DFT results

[r2SCAN+rVV10] lutetium and niobium co-doped tetragonal-phase Hf0.5Zr0.5O2 (P42/nmc), at 12.5% and 12.5% of cation sites, respectively, cell and ions relaxed to zero stress, single Hf12Zr12Lu4Nb4O64 SQS cell: mean Lu charge state from Bader partitioning, positive for electron loss = 2.24 e, mean Hf charge state from Bader partitioning, positive for electron loss = 2.74 e, mean Zr charge state from Bader partitioning, positive for electron loss = 2.70 e, mean Nb charge state from Bader partitioning, positive for electron loss = 2.84 e, mean O charge state from Bader partitioning, positive for electron loss = -1.34 e
[r2SCAN+rVV10] P42/nmc tetragonal Hf0.5Zr0.5O2, Lu on 6.25% of cation sites, compensating O vacancies on 1.56% of O sites, coherent with the (111) plane of the polar phase at 0% biaxial strain, in its own most stable orientation, one SQS supercell (Hf15Zr15Lu2O63): mean Lu charge state from Bader partitioning, positive for electron loss = 2.24 e, mean Hf charge state from Bader partitioning, positive for electron loss = 2.73 e, mean Zr charge state from Bader partitioning, positive for electron loss = 2.70 e, mean O charge state from Bader partitioning, positive for electron loss = -1.36 e
[r2SCAN+rVV10] polar Pca2₁ Hf0.5Zr0.5O2 with cation-site fractions of 3.12% Lu and 3.12% Ta, cell and ions relaxed to zero stress, single Hf15Zr15LuTaO64 SQS cell: mean Lu charge state from Bader partitioning, positive for electron loss = 2.22 e, mean Hf charge state from Bader partitioning, positive for electron loss = 2.73 e, mean Zr charge state from Bader partitioning, positive for electron loss = 2.69 e, mean Ta charge state from Bader partitioning, positive for electron loss = 3.04 e, mean O charge state from Bader partitioning, positive for electron loss = -1.35 e